First-principles data

When MgFe2F8 (space group I422) is calculated with r²SCAN, the largest spin moment on one atom is 4.280 μB. We ran PBE on VCo2Ni13Ga4 (space group P4/mmm) and found that its lattice constant a is 3.563 Å and its lattice constant c is 17.91 Å. We ran PBEsol on Cd2HfSnO6 (space group I4mm) (under 6 GPa pressure) and found that its volume is 13.0 Å³/atom. Experiment gives Mg0.5Zn0.5O (alloy) a band gap of 4.5 eV (film, metastable solid solution). We ran HSE06@PBE on MgZnO2 (space group Cmmm) and found that its calculated band gap is 3.66 eV.